| formula | space group | case | experiment | method | remark | result |
|---|---|---|---|---|---|---|
| Mg2As2O7·2H2O | P2_1/c | interstitial Be atom (Be_i) | - | r2SCAN meta-GGA | with the framework broken | binding energy Eb of one inserted Be atom 2.19 eV |
| MgZr(BO3)2 | R-3 | - | - | r2SCAN+rVV10 | - | shear modulus μ 84 GPa; Young's modulus of elasticity 213 GPa |
| Ge3Se4 (100) surface | C2/m | - | - | r2SCAN+rVV10 | - | surface energy σ 0.26 J m-2 |
| Cs3Ag3Bi2 (0001) surface | R-3m | - | - | r2SCAN meta-GGA | - | ionisation energy 2.64 eV |
| ScHf4N5 (105) surface | Immm | - | - | r2SCAN meta-GGA | - | electron work function 1.99 eV |
| YAsTe | Pnma | - | - | r2SCAN+D4 | - | volume per atom 25.2 Å3/atom |
| Ca3Si2O6(OH)2·2H2O | Cc | - | density 2.62 g/cm³ (afwillite) | r2SCAN+rVV10 | - | ρ 2.70 g/cm³; E_compound − E_competing phases -6 meV per atom; E_coh per atom 5.19 eV per atom |
| HfTa3Ga2 | Fmm2 | - | - | r2SCAN meta-GGA | - | ΔEf -0.36 eV per atom |
| Lu12Ta3TcO28 | C2 | - | - | r2SCAN meta-GGA | the magnetic order is undecided | total magnetic moment per atom 0.05 μ_B/atom |
| MgZr2Cu | P4/mmm | - | - | revTPSS | - | volume per atom 19.3 Å3/atom |
| Ho2Cu2Zn | P4/mbm | - | - | r2SCAN meta-GGA | - | bulk elastic modulus 79 GPa |
| Y2Au2Zn15 | R-3m | (01-12) surface | - | r2SCAN meta-GGA | - | surface energy σ 1.22 J m-2 |